When Pt₃NiV₁₂ [Pmmm] is calculated with DFT-r2SCAN, the plasma frequency is 2.19 eV, the root-mean-square Fermi velocity is 1.53 ×10⁵ m/s, the figure of merit ρ_0λ is 17.8 ×10⁻¹⁶ Ω m², the minimum unscreened plasma frequency is 2.00 eV, the plasma frequency along the direction where it is highest is 2.35 eV and the resistivity scaling figure of merit ρλ for the best axis is 16.0 ×10⁻¹⁶ Ω m².
When W₂Nb [P3̄m1] is calculated with DFT-r2SCAN, the unscreened free-carrier plasma energy ħω_p is 7.53 eV, the minimum unscreened plasma energy over polarizations is 7.46 eV, the lowest plasmon frequency is 14.99 eV, the plasmonic quality factor −ε_1/ε_2 at 633 nm is 0.17, the solar absorptance α_s (opaque) is 35 % and the light transmittance τ_v of a 10 nm layer is 20 %.
We ran DFT-r2SCAN on AlZr₆O [R3̄] and found that its mean atoms-in-molecules (AIM) basin volume for Zr is 20.5 Å3, its mean atoms-in-molecules (AIM) basin volume for Al is 24.7 Å3 and its mean atoms-in-molecules (AIM) basin volume for O is 10.6 Å3.
We ran r2SCAN+rVV10 on CaLa2Te3 [P-3m1] and found that its average Bader charge of Ca is 1.46 e, its average Bader charge of La is 1.50 e and its average Bader charge of Te is -1.49 e.
When Ga₆ZnY [Cmmm] is calculated with DFT-r2SCAN, the density ρ is 6.40 g/cm³.
We ran DFT-r2SCAN on InZn₂Y₃ [P4/mmm] and found that its d ln μ/d ln V of the magnetic moment μ is -2.91 and its bulk modulus B is 64.0 GPa.
We ran DFT-r2SCAN on LaAuInGa [F-43m] and found that its λ at the reflectance dip is 420 nm and its reflectance at the dip minimum is 48 %.
We ran r2SCAN+rVV10 on Ba₄SeCl₆ [Imm2] and found that its E_f is -2.86 eV atom⁻¹.